{"compound": "trigonal AuSiY", "space_group": "P31m", "method": "DFT-r2SCAN", "lattice constant a [Å]": 6.994, "lattice constant c [Å]": 4.164}
{"compound": "hexagonal Cu₃Ge", "space_group": "P6₃/mmc", "system": "Ag_Cu, 1 in 18", "method": "DFT-r2SCAN", "lattice constant a [Å]": 5.283, "lattice constant c [Å]": 4.201, "mean distance from the doped site to its 12 nearest neighbours [Å]": 2.678, "change in volume per atom [%]": 2.425}
{"compound": "triclinic Li₄O₅W", "space_group": "P-1", "system": "Pb_Li (site 2 of 5), 1 in 16", "method": "DFT-r2SCAN", "lattice constant a [Å]": 5.127, "lattice constant b [Å]": 5.329, "lattice constant c [Å]": 8.297, "mean distance from the doped site to its 6 nearest neighbours [Å]": 2.455, "change in volume per atom [%]": 12.31}
{"compound": "ilmenite-type GeO₃Zn", "space_group": "R-3", "system": "Ta_Zn, 12.5% Ta", "method": "DFT-r2SCAN", "lattice constant a [Å]": 5.063, "lattice constant c [Å]": 13.97, "mean distance from the doped site to its 3 nearest neighbours [Å]": 1.965, "change in volume per atom [%]": 4.776}
{"compound": "Cd2SSe", "space_group": "Pmm2", "system": "Cl substituting for S (site 2 of 2), 1 in 6", "method": "DFT-r2SCAN", "lattice constant a [Å]": 4.291, "lattice constant b [Å]": 12.82, "lattice constant c [Å]": 6.067, "mean distance from the doped site to its 4 nearest neighbours [Å]": 2.795, "change in volume per atom [%]": 2.539}
{"compound": "rhombohedral Cd₃S₃TeZn", "space_group": "R3m", "system": "Se_Te, 1 in 4", "method": "DFT-r2SCAN", "lattice constant a [Å]": 8.313, "lattice constant c [Å]": 10.31, "mean distance from the doped site to its 4 nearest neighbours [Å]": 2.583, "change in volume per atom [%]": -1.372}
{"compound": "rhombohedral Au₂CuZn₄", "space_group": "R-3m", "method": "DFT-r2SCAN", "lattice constant a [Å]": 4.315, "lattice constant c [Å]": 20.52}
{"compound": "tetragonal AuHf₂Ta", "space_group": "P4/mmm", "method": "DFT-r2SCAN", "lattice constant a [Å]": 3.291, "lattice constant c [Å]": 7.268}
{"compound": "hexagonal Al₉CaIr₂", "space_group": "P6/mmm", "system": "Cu_Ir, 16.7% Cu", "method": "DFT-r2SCAN", "lattice constant a [Å]": 8.082, "lattice constant c [Å]": 3.943, "mean distance from the doped site to its 9 nearest neighbours [Å]": 2.523, "change in volume per atom [%]": -0.687}
{"compound": "NaH3N2C2O3", "space_group": "P21/m", "system": "As substituting for O (site 1 of 3), 1 in 12", "method": "DFT-HSE06", "lattice constant a [Å]": 5.210, "lattice constant b [Å]": 6.841, "lattice constant c [Å]": 7.379, "mean distance from the doped site to its nearest neighbour [Å]": 1.882, "change in volume per atom [%]": 8.661}
{"compound": "monoclinic BaO₈V₃", "space_group": "P2₁/m", "system": "La_Ba, 1 in 4", "method": "DFT-r2SCAN", "lattice constant a [Å]": 7.395, "lattice constant b [Å]": 5.497, "lattice constant c [Å]": 8.112, "mean distance from the doped site to its 12 nearest neighbours [Å]": 2.866, "change in volume per atom [%]": -2.030}
{"compound": "trigonal MoPtS₆Sn", "space_group": "P312", "method": "r2SCAN+rVV10", "lattice constant a [Å]": 6.254, "lattice constant c [Å]": 5.569, "density [g/cm³]": 5.301, "mean distance to the nearest neighbour [Å]": 2.421, "mean spacing of the layers [Å]": 5.569}
{"compound": "monoclinic AsBe₂P₃Si₂", "space_group": "C2", "method": "DFT-r2SCAN", "lattice constant a [Å]": 11.52, "lattice constant b [Å]": 5.167, "lattice constant c [Å]": 5.173}
{"compound": "monoclinic AlBBa₂Pd₆", "space_group": "C2/m", "method": "DFT-r2SCAN", "lattice constant a [Å]": 10.46, "lattice constant b [Å]": 6.037, "lattice constant c [Å]": 7.117}
{"compound": "monoclinic ordered Mg₀.₆₂₅Zn₀.₃₇₅O", "space_group": "P2/m", "system": "Li_Mg (site 2 of 3), 1 in 10", "method": "DFT-r2SCAN", "lattice constant a [Å]": 5.157, "lattice constant b [Å]": 2.997, "lattice constant c [Å]": 9.881, "mean distance from the doped site to its 6 nearest neighbours [Å]": 2.151, "change in volume per atom [%]": -0.751}
{"compound": "trigonal NiSe", "space_group": "P-3m1", "method": "r2SCAN+rVV10", "lattice constant a [Å]": 3.726, "lattice constant c [Å]": 6.134}
{"compound": "orthorhombic B₂Fe₄MnP", "space_group": "Fmmm", "system": "Ni_Mn, 1 in 4", "method": "DFT-PBEsol", "lattice constant a [Å]": 7.613, "lattice constant b [Å]": 7.617, "lattice constant c [Å]": 10.15, "mean distance from the doped site to its 4 nearest neighbours [Å]": 2.122, "change in volume per atom [%]": -0.450}
{"compound": "monoclinic Ag₂Br₄Pb", "space_group": "C2/m", "system": "S_Br (2-fold site), 1 in 16", "method": "DFT-r2SCAN", "lattice constant a [Å]": 13.16, "lattice constant b [Å]": 4.494, "lattice constant c [Å]": 7.522, "mean distance from the doped site to its 2 nearest neighbours [Å]": 2.396, "change in volume per atom [%]": -1.872}
{"compound": "W3CrB4", "space_group": "P1", "system": "Ga substituting for B (site 4 of 4), 1 in 16", "method": "DFT-r2SCAN", "lattice constant a [Å]": 3.093, "lattice constant b [Å]": 3.125, "lattice constant c [Å]": 8.687, "mean distance from the doped site to its 2 nearest neighbours [Å]": 2.086, "change in volume per atom [%]": 2.971}
{"compound": "monoclinic Ge₁₁Sn", "space_group": "Cm", "system": "In_Sn, 1 in 4", "method": "DFT-r2SCAN", "lattice constant a [Å]": 17.79, "lattice constant b [Å]": 4.048, "lattice constant c [Å]": 8.145, "mean distance from the doped site to its 4 nearest neighbours [Å]": 2.578, "change in volume per atom [%]": -0.100}
{"compound": "orthorhombic As₂In₃Sb", "space_group": "Pmm2", "method": "DFT-r2SCAN", "lattice constant a [Å]": 4.425, "lattice constant b [Å]": 13.31, "lattice constant c [Å]": 6.252}
{"compound": "cubic Nb₃Ru", "space_group": "Pm-3n", "system": "vanadium dopant on a Nb site, 1 in 24", "method": "DFT-r2SCAN", "lattice constant a [Å]": 5.128, "mean distance from the doped site to its 14 nearest neighbours [Å]": 2.952, "change in volume per atom [%]": -0.845}
{"compound": "rhombohedral Ba₃O₆Se", "space_group": "R-3", "system": "Cs_Ba (6-fold site), 1 in 9", "method": "DFT-r2SCAN", "lattice constant a [Å]": 6.241, "lattice constant c [Å]": 14.51, "mean distance from the doped site to its 6 nearest neighbours [Å]": 2.721, "change in volume per atom [%]": 3.011}
{"compound": "monoclinic Nb₂S₇Se₃Sn₃", "space_group": "Cm", "method": "r2SCAN+D3(BJ)", "lattice constant a [Å]": 13.56, "lattice constant b [Å]": 3.609, "lattice constant c [Å]": 14.52, "density [g/cm³]": 4.698, "mean distance to the nearest neighbour [Å]": 2.519, "β of the conventional cell [°]": 93.45}
{"compound": "B2 AlRu", "system": "Cr_Al, 1 in 16", "method": "DFT-r2SCAN", "lattice constant a [Å]": 2.979, "mean distance from the doped site to its 8 nearest neighbours [Å]": 2.540, "change in volume per atom [%]": -0.329}
{"compound": "trigonal BiGeTe₃", "space_group": "P-31m", "method": "r2SCAN+D3(BJ)", "lattice constant a [Å]": 7.358, "lattice constant c [Å]": 7.280, "density [g/cm³]": 6.464, "mean distance to the nearest neighbour [Å]": 2.669, "mean spacing of the layers [Å]": 7.280}
{"compound": "hexagonal BaNiO₃", "space_group": "P6₃mc", "system": "Pb_Ni, 1 in 6", "method": "DFT-PBEsol", "lattice constant a [Å]": 5.637, "lattice constant c [Å]": 4.987, "mean distance from the doped site to its 6 nearest neighbours [Å]": 2.177, "change in volume per atom [%]": 5.944}
{"compound": "monoclinic Ge₃I₂S₂", "space_group": "C2/m", "method": "r2SCAN+rVV10", "lattice constant a [Å]": 12.55, "lattice constant b [Å]": 3.974, "lattice constant c [Å]": 7.888, "density [g/cm³]": 4.585, "mean distance to the nearest neighbour [Å]": 2.594, "β of the conventional cell [°]": 99.50}
{"compound": "triclinic CsMnTe₂", "space_group": "P-1", "method": "DFT-r2SCAN", "lattice constant a [Å]": 3.964, "lattice constant b [Å]": 7.373, "lattice constant c [Å]": 10.64}
{"compound": "cubic Ag₈Ca₃", "space_group": "Im-3m", "method": "DFT-r2SCAN", "lattice constant a [Å]": 9.915}
{"compound": "M'-YTaO4", "space_group": "P2/c", "system": "Nb substituting for Y, 1 in 4", "method": "DFT-r2SCAN", "lattice constant a [Å]": 5.081, "lattice constant b [Å]": 5.468, "lattice constant c [Å]": 5.254, "mean distance from the doped site to its 8 nearest neighbours [Å]": 2.340, "change in volume per atom [%]": -1.427}
{"compound": "CdB2GeO6", "space_group": "R-3", "system": "Si substituting for B, 1 in 8", "method": "DFT-r2SCAN", "lattice constant a [Å]": 4.736, "lattice constant c [Å]": 15.54, "mean distance from the doped site to its 3 nearest neighbours [Å]": 1.668, "change in volume per atom [%]": 3.807}